Calculated properties

| Crystal | Case | Functional | Remark | Stable charge state at the VBM of Al0.25Ga0.75N [e] | Favored charge state under n-type-limit conditions, EF = EC of Al0.25Ga0.75N [e] |
|---|---|---|---|---|---|
| N dangling bond back-bonded to two Si with F added, near the interface of Si3N4 with the polar faces of Al0.25Ga0.75N | 1.8 Å into the amorphous Si3N4 from interface 2, the N face, (000-1), of Al0.25Ga0.75N against Si3N4 | TASK | one site in one model; shallow levels aren't counted; a lower structure may be missing; the passivant doesn't stay bonded at the defect; the defect moves or rebonds away from this site; a nearby site is lower; a lower state of another sort isn't counted; the carrier is trapped on other atoms nearby | 1 | -2 |